Simulation summary

DFT (LDA) gives Ti2PdAg (Fm-3m) (on the lattice of Sc2PdAg) a magnetization M of 0.1 Bohr magnetons per atom.
DFT (PBEsol) predicts that Co4NiPdY6 (I4/mmm, tetragonal) has a magnetization M of 0.2 Bohr magnetons per atom.
DFT (r2SCAN) predicts that Fe2Nb (I4/mmm, tetragonal) has a magnetization M of 1.2 Bohr magnetons per atom.
TASK gives AgCl6MnSc (P312, trigonal) a magnetization M of 0.6 Bohr magnetons per atom.
hybrid DFT (HSE06) gives BeMnO4Zn2 (I-42m, tetragonal) (on the lattice of MgBeZn2O4) a magnetization M of 0.6 Bohr magnetons per atom.
DFT (LDA) predicts that Co4Cu5 (I4/mmm, tetragonal) has a magnetization M of 0.7 Bohr magnetons per atom.
hybrid DFT (HSE06) gives D019 WCo3 (P63/mmc) (-3% uniaxial strain along [0001]) a magnetization M of 0.6 Bohr magnetons per atom.
HSE06+D3(BJ) gives Br6HOs (C2/m, monoclinic) (at 2 GPa) a magnetization M of 0.0 Bohr magnetons per atom.
hybrid DFT (HSE06) predicts that CaNi4O8 (R-3m, rhombohedral) (-0.5% uniaxial strain along [0001]) has a magnetization M of 0.2 Bohr magnetons per atom.
DFT (PBEsol) gives F6FeGe (R-3, rhombohedral) a magnetization M of 0.5 Bohr magnetons per atom.
DFT (r2SCAN) gives Br4FeNa2 (Cmmm, orthorhombic) a magnetization M of 0.6 Bohr magnetons per atom.
DFT (PBEsol) predicts that Al4CoCuTa4 (Amm2, orthorhombic) has a magnetization M of 0.0 Bohr magnetons per atom.
DFT (r2SCAN) gives TiVNb2O8 (Immm) a magnetization M of 0.2 Bohr magnetons per atom.
HISS gives FeSb2 (I4/mcm) a magnetization M of 1.0 Bohr magnetons per atom.
DFT (PBEsol) predicts that CoPt8 (I4/mmm) (at 15 GPa) (remark: doubtful: two programs disagree under PBEsol) has a magnetization M of 0.4 Bohr magnetons per atom.
PBEsol+U gives FNdSe (Cmme, orthorhombic) (on the lattice of NdTeF) a magnetization M of 0.0 Bohr magnetons per atom.